Calculated properties

1. aqueous cleavage of the Si-O bond of SiF3-OAs(OH)2 (a cluster model of arsenic-doped oxide) by water (helped by H3PO4), 3 further explicit waters, etchant at 1 mol/L, associative path: LC-ωPBE-D3(BJ)/SMD//B3LYP-D4 (remark: this method missed its lab check) activation free energy at 25 °C (largest rise from the reactants or any earlier minimum) 29.7 kJ mol⁻¹, per-bond log10 TST rate (rate in s⁻¹) for 1 M etchant at T = 25 °C 7.6